Computed values

Q: What does DFT (PBEsol) give for Si solute substituting for Ag at the edge dislocation with Burgers vector 1/2⟨110⟩ in Ag [Fm-3m] (1/2⟨110⟩(111) slip system, dislocation line along ⟨112⟩, one defect every 9.9 Å along the dislocation)?
A: The distance from the dislocation core center to the most stable site is 5.5 Å.